Compound  Space group  Case  Functional  Incompressibility [GPa]
Sr2InO3F  P4/nmm  -  HISS  107
tetragonal MgNScY₂  P4/mmm  -  HISS  85
rhombohedral ClLa₂O  R3̄m  -  DFT (PBEsol)  86
cubic Cu₂InZr  Fm3̄m  at 6 GPa  DFT (PBEsol)  160